When NH2NH on O-precovered Ru(0001) (11.8 O/nm²) (cell cross-section 1.02 nm^2) is calculated with rev-vdW-DF2 (remark: this method missed its lab check on clean surfaces), the energy of formation from NH3(g) and H2(g) is 0.69 eV and the change in adsorption energy relative to the clean surface (positive = weaker binding) is 0.64 eV.
We ran HISS on interstitial O in amorphous InGaZnO4 of low density (5.24 g/cm³) (at a site where it rests at charge 0 as a peroxide ion, with O bonded to Ga at 1.93 Å, Zn at 2.25 Å, In at 2.48 Å, and O bonded to Zn at 2.11 Å, In at 2.15 Å, Zn at 2.38 Å, Fermi level at the conduction band minimum, against ½O2) (remark: a learned potential made the glass; not checked against measurements, and a related check on crystals missed; one site in one model) and found that its defect formation energy E^f[X^q] for q = 0 is 0.64 eV and its defect formation energy E^f[X^q] for q = -2 is -2.51 eV.
When flake-C10 adsorbed on Rh(211) (flake-C10: two fused rings of six bare carbon atoms) is calculated with r2SCAN+rVV10//rev-vdW-DF2 (remark: the same calculation in rev-vdW-DF2 missed its lab check; the slab's lower magnetic state isn't used), the energy of formation from CH4(g) and H2(g) is 17.55 eV.
We ran rev-vdW-DF2 on C adatom on the Mo(110) surface with an initial CO areal density of 7.1 nm⁻² (cell cross-section 1.12 nm^2) (remark: this method missed its lab check on clean surfaces; the layer rearranges into a higher form than its reference, and a lower one may exist) and found that its energy of formation from CH4(g) and H2(g) is 1.09 eV and its change in adsorption energy relative to the clean surface (positive = weaker binding) is 0.22 eV.
When SiBr2Cl adsorbed on the Si-terminated TaSi2(10-12) surface is calculated with r2SCAN+rVV10//rev-vdW-DF2 (remark: the same calculation in rev-vdW-DF2 missed its lab check; some starts fell apart, so it may be short-lived), the formation energy ΔE_f with respect to gaseous HCl, SiH4, HBr and H2 is -3.43 eV.
When CH3CH2C adsorbed on Ir(211) is calculated with r2SCAN+rVV10//rev-vdW-DF2 (remark: the same calculation in rev-vdW-DF2 missed its lab check), the energy of formation from CH4(g) and H2(g) is 1.37 eV.
When SiH3 coadsorbed with a pre-existing Cp adlayer (1.9 per nm²) on Ni/Si-terminated NiSi(111) (cell cross-section 1.54 nm^2) is calculated with r2SCAN+rVV10//rev-vdW-DF2 (remark: the same calculation in rev-vdW-DF2 missed its lab check on clean surfaces), the energy of formation from SiH4(g) and H2(g) is -0.97 eV.
When CH2CN adsorbed at the (011) face of IrSi with Si termination (axis convention b < a < c) is calculated with r2SCAN+rVV10//rev-vdW-DF2 (remark: the same calculation in rev-vdW-DF2 missed its lab check), the formation energy referenced to gas-phase CH4, NH3 and H2 is 2.77 eV.